Ba2MgAu6Si(10-10) surface [R-3m, #166], 7.8 Å film | hybrid DFT (HSE06) | density of electronic states g(E) within roughly 0.2 eV on either side of the Fermi level: 0.294 states/eV per atom
ScIrBi [F-43m, #216] | vdW-DF-cx | density of electronic states g(E) within roughly 0.2 eV on either side of the Fermi level: 0.868 states/eV per atom | mean Fermi velocity ⟨vF⟩: 3.812 10⁵ m/s
YPt2In, thin film exposing the (010) face, about 9 Å thick (on the ordered crystal's own axes), with Al for the outermost In | DFT (r2SCAN) | density of electronic states g(E) within roughly 0.2 eV on either side of the Fermi level: 0.468 states/eV per atom
LaRuNiAs2 [P4/nmm], (100) surface, 8.5 Å film | DFT (LDA) | density of electronic states g(E) within roughly 0.2 eV on either side of the Fermi level: 0.801 states/eV per atom
Hf2TaC2N [P3m1], (11-20) surface, 6.4 Å film | r2SCAN+SOC | density of electronic states g(E) within roughly 0.2 eV on either side of the Fermi level: 0.409 states/eV per atom
Co4Zn [I4/m], (100) surface, 8.3 Å film | HISS (remark: doubtful: the cells may be in different spin or electronic states, so their differences needn't come from the stated change) | density of electronic states g(E) within roughly 0.2 eV on either side of the Fermi level: 0.159 states/eV per atom | spin polarization near EF: 14.48 % | highest spin magnetic moment among all atomic sites: 2.108 Bohr magnetons
CoCuSn4 [R-3m] | DFT (r2SCAN) | density of electronic states g(E) within roughly 0.2 eV on either side of the Fermi level: 0.386 states/eV per atom
TaPt2 [Cmcm, #63] | DFT (r2SCAN) | density of electronic states g(E) within roughly 0.2 eV on either side of the Fermi level: 0.352 states/eV per atom